Calculated properties

crystal  case  theory  remark  result
bare Ir(111)  band of the C-C stretch of CH bonded to two C and Co (mixed with the bend of CH bonded to two C and Co; the higher in wavenumber of 2 such; 2 modes per cell) at the reacting site after the step CoCp(CO)2 → Co(C5H5)(CO)* + CO*, 1.0 nm² cell  r2SCAN+rVV10  such values missed their lab check in r2SCAN+rVV10; the product may have lower forms  lower end of the band's harmonic frequency range 1369 cm⁻¹; max. harmonic freq. in the band 1375 cm⁻¹
α-cristobalite SiO2(101) with a single-silanol density of 4.9 nm⁻²  band of the bend of OH bonded to Si (mixed with the Si-O stretch of OH bonded to Si; motion of the slab's own bonds; 5 modes per cell) at the reacting site after the step O-HfCl3* + Me2NNH2 → O-HfCl2(NHNMe2)* + HCl (earlier: HfCl4 binds at O-H and loses Cl as HCl), computational cell 1.6 nm² in area  r2SCAN+rVV10  such values missed their lab check in r2SCAN+rVV10; the product may have lower forms  lower end of the band's harmonic frequency range 835 cm⁻¹; max. harmonic freq. in the band 900 cm⁻¹; harmonic vibrational wavenumber for light polarised along the surface normal 895 cm⁻¹; harmonic wavenumber ν̃ probed by an in-plane electric field 848 cm⁻¹
Si(100)-2×1 saturated with one OH and one H per dimer (OH groups aligned on one side of the row)  band of the bend of SiH bonded to three Si (2 modes per cell) at the reacting site after the step O-H* + O-HfCl3* → (O)2HfCl2* + HCl (earlier: HfCl4 binds at O-H and loses Cl as HCl), computational cell 1.2 nm² in area  r2SCAN+rVV10  the product may have lower forms  lower end of the band's harmonic frequency range 605 cm⁻¹; max. harmonic freq. in the band 619 cm⁻¹
bare tungsten (110) substrate  band of the symmetric C-H stretch of CH2 bonded to C and Ru (2 modes per cell) at the reacting site after the step Ru(dmbd)(CO)3 → Ru(dmbd)(CO)2* + CO* (dmbd = 2,3-dimethylbutadiene), computational cell 1.1 nm² in area  r2SCAN+rVV10  such values missed their lab check in r2SCAN+rVV10; the product may have lower forms  lower end of the band's harmonic frequency range 3114 cm⁻¹; max. harmonic freq. in the band 3119 cm⁻¹